Calculated properties

GeSi2N4 (space group P21/m), (010) surface, 4.4 Å film by GGA-PBEsol → electron affinity (EA) 5.31 eV
ordered Hf$_{0.5}$Zr$_{0.5}$(11$\bar{2}$0) (space group P$\bar{6}$m2), film thickness 4.8 Å by GGA-PBE → surface energy per unit area 1.72 J/m²
MgSrO$_2$ (space group Pnma) by GGA-PBEsol → volume per atom 13.1 A^3/atom
ilmenite-type SnMnO$_3$, neutral Sn on the Mn site, 40-atom host supercell by GGA-PBE → M$_{tot}$ per cell 5.001 μB, max. atomic spin moment m$_s$ 4.435 μB
Cr$_3$VO$_4$Cl$_4$, nanosheet by SevenNet-0 (machine-learned potential) → average in-plane Young's modulus Y$_{2D}$ 71.35 N/m, alloy formation energy referenced to the corresponding CrOCl and VOCl sheets 21.59 meV/atom
Ru$_2$NbTi(110) (space group P4/mmm), film thickness 4.4 Å by GGA-PBE → mean nearest-neighbour distance 2.570 Å, z$_{max}$ − z$_{min}$ of the slab's atomic positions 2.233 Å, shortest interatomic distance d$_{min}$ 2.562 Å
CSi$_3$ (space group P3m1) by DFT-LDA → electronic DOS in a window of about ±0.2 eV centered on the Fermi energy 0.250 states/eV per atom, ⟨v$_F$⟩ 5.658 10⁵ m/s
MnBi2Te4 (space group R-3m), sheet, 1 layer by DFT-LDA → ionisation energy 4.85 eV
Sc2F3Br3 (space group R3), sheet, 2 layers by DFT-LDA (remark: doubtful) → ionisation energy 5.94 eV
CuInO2 (space group R3m), (11-20) surface, 5.2 Å film by vdW-DF-cx → workfunction 4.57 eV
SnRuSr$_2$O$_6$ (space group I4/m) by GGA-PBE (remark: not the ground state) → volume per atom 13.2 A^3/atom
Sn$_2$SiGe$_3$(11$\bar{2}$0) (space group P3m1), H-capped slab of thickness 8.4 Å by GGA-PBEsol → electron affinity (EA) 3.60 eV